Simulation summary

## monoclinic HfO2, Sn substituting for Hf paired with a H interstitial, μ_tot(q = 0) = 1 μB, μ_tot(q = -1) = 0 μB, q = -1 in a metastable atomic configuration
DD-r²SCAN results
remark: one charge is never the lowest (negative U)
generalized coordinate change ΔQ, charge states 0/-1: 2.02 amu^½ Å
peak atomic displacement for the 0/-1 charge-state pair: 0.18 Å

## diamond cubic Si, Au on a lattice site paired with an O interstitial, net spin moment: 1 μB for charge 0, 0 μB for charge -1
HSE06 results
generalized coordinate change ΔQ, charge states 0/-1: 1.81 amu^½ Å
peak atomic displacement for the 0/-1 charge-state pair: 0.10 Å

## α-Al2O3 (space group R-3c), Pt interstitial, μ_tot(q = -1) = 1 μB, μ_tot(q = -2) = 0 μB, q = -1 in a metastable atomic configuration
HISS results
remark: one charge is never the lowest (negative U)
generalized coordinate change ΔQ, charge states -1/-2: 5.79 amu^½ Å
peak atomic displacement for the -1/-2 charge-state pair: 0.76 Å

## monoclinic ZrO2, C substituting for O, O site in a shell of 3 Zr, mean radius 2.09 Å, charge states +5 and +4 with net moments of 1 μB and 0 μB respectively, the +4 state being metastable
HSE06 results
remark: it has rearranged away from the named sites; one charge is never the lowest (negative U)
generalized coordinate change ΔQ, charge states +5/+4: 2.94 amu^½ Å
peak atomic displacement for the +5/+4 charge-state pair: 0.27 Å

## zircon-type HfSiO4, F substituting for O, net spin moment: 1 μB for charge 0, 0 μB for charge -1
DD-r²SCAN results
remark: one charge is never the lowest (negative U)
generalized coordinate change ΔQ, charge states 0/-1: 2.50 amu^½ Å
peak atomic displacement for the 0/-1 charge-state pair: 0.18 Å